Computed values

trigonal CoAs2O6 (0001) [No. 162] by r²SCAN (remark: may be polar) -> surface formation energy 2.02 J m-2
aragonite (CaCO3), (210) surface by r²SCAN -> surface formation energy 0.56 J m-2; vs measured: CaCO3 (R-3c): surface energy 0.23 J/m² (experimental)
cubic SnCr4Se8 [No. 216] by Boltzmann equation in r2SCAN (remark: without scattering by electrons or spins; metallic, and in good metals electrons carry most of the heat; the lattice part leaves out scattering by electrons, so may be too high) -> ratio of largest to smallest principal lattice thermal conductivity at 300 K from the phonon Boltzmann equation at the r²SCAN level 1.00, smallest principal value of the lattice thermal conductivity tensor at 300 K from the Boltzmann transport equation with r²SCAN 6.98 W m-1 K-1, average lattice thermal conductivity at 300 K (r2SCAN) 6.98 W m-1 K-1
tetragonal CrNa2RbO4 [No. 121] by r2SCAN+U -> volume per atom 15.5 Å^3/atom